First-principles data

| Crystal | Symmetry | System | Method | Remark | Work function [eV] |
|---|---|---|---|---|---|
| tantalum tungsten nitride TaWN2 | Cmc21, orthorhombic | (110) facet, 12.2 Å film | HISS | - | 3.67 |
| niobium bromide Nb3Br8 | - | 2D form | SOGGA | - | 4.36 |
| intermetallic Nb2IrCo3 | P63/mmc, hexagonal | (10-10) facet, 4.1 Å film | r2SCAN | - | 4.02 |
| Ag3SeF2 | Immm, orthorhombic | (010) facet, 10.3 Å film | HSE06 | - | 5.53 |
| intermetallic RhSn2 | I4/mcm, tetragonal | (101) facet, 10.6 Å film | LDA | - | 4.41 |
| hafnium manganese nitride Hf3MnN | Cmcm, orthorhombic | (110) facet, 6.2 Å film | r2SCAN | doubtful | 3.41 |
| scandium germanide ScGe2 | Cmcm, orthorhombic | (100) facet, 3.9 Å film | PBEsol | - | 4.18 |
| Ir5Al6 | Immm | (001) surface, 19.0 Å film | PBEsol | doubtful: the k-mesh, or the interpolation on it, may be too coarse | 4.84 |